Computed values

monoclinic ordered Ga₀.₅Al₀.₅As (Cm), v_As[0] (site 1 of 4), 32-atom supercell under -0.8% (100) biaxial strain ({0001} of the parent hexagonal lattice), pure-element chemical potentials / PET-OMat-S+D3(BJ) (machine-learned potential) / formation enthalpy 3.18 eV
hexagonal tin monocarbide (P6₃mc), v_Sn[0] (site 1 of 2), +0.8% biaxial (0001) strain, 32-atom supercell, Sn-rich conditions / MACE-MPA-0 (machine-learned potential) / formation enthalpy 4.30 eV
rhombohedral MoRe3S4Te4 (R3m, rhombohedral), neutral S-on-Re antisite, 48-atom cell, μi = μi(pure element) / PET-OMAD-S (machine-learned potential) / formation enthalpy 2.69 eV
3C-SiC (F-43m), neutral Si vacancy, 54-atom cell, C-rich / LDA / formation enthalpy 7.42 eV
rock-salt hafnium(III) nitride (Fm3̄m), Cᵢ[0], 32-site supercell, μ_N at the N-rich limit / PET-OMAD-S (machine-learned potential) / formation enthalpy 4.50 eV
Sc3Al2GaN6 (R3), neutral Ga-on-Sc antisite, 24-atom cell, from the pure elements / r2SCAN+D3(BJ) (remark: doubtful: it includes the strain energy of another functional's geometry) / formation enthalpy 2.46 eV
alpha-AgGaO2 (R-3m), neutral Ga-on-Ag antisite, 28-atom cell, from the pure elements / vdW-DF2 (remark: doubtful: it includes the strain energy of another functional's geometry) / formation enthalpy -0.34 eV
hexagonal TaNb₂N₃ (P6̄m2), v_Ta[0], relative to the pure elements, supercell of 24 atoms / r2SCAN (remark: doubtful: it includes the strain energy of another functional's geometry) / formation enthalpy 4.06 eV
tetragonal ordered AlP₀.₅Sb₀.₅ (P4̄m2), v_P[0], relative to the pure elements, supercell of 32 atoms / PBEsol (remark: doubtful: it includes the strain energy of another functional's geometry) / formation enthalpy 3.69 eV
orthorhombic palladium diselenide, Pd_Se[0], 24-site supercell, μ_Se at the Se-rich limit / rVV10 / formation enthalpy 1.53 eV
cubic strontium titanium trioxide (Pm3̄m), Oᵢ[0], relative to the pure elements, supercell of 40 atoms / PBEsol (remark: doubtful: it includes the strain energy of another functional's geometry) / formation enthalpy 4.09 eV
monoclinic ordered Ge₀.₅Si₂.₅N₄ (Pm), v_N[0] (site 3 of 8), relative to the pure elements, supercell of 28 atoms / PBEsol / formation enthalpy 3.38 eV
CuPt-ordered In2PAs (R3m), neutral Li interstitial, 28-atom cell, from the pure elements / LDA (remark: doubtful: it includes the strain energy of another functional's geometry) / formation enthalpy -0.73 eV
tetragonal ScVSi₂S₂ (P4mm), Si_V[0], relative to the pure elements, supercell of 24 atoms / PBEsol (remark: doubtful: it includes the strain energy of another functional's geometry) / formation enthalpy 2.19 eV
tetragonal lanthanum aluminium oxide (I4/mcm), Al_La[0], relative to the pure elements, supercell of 40 atoms / PBE / formation enthalpy 5.42 eV
NbMoN2 (P3m1), neutral N vacancy (site 1 of 4), 32-atom cell, from the pure elements / r2SCAN (remark: doubtful: it includes the strain energy of another functional's geometry) / formation enthalpy 1.94 eV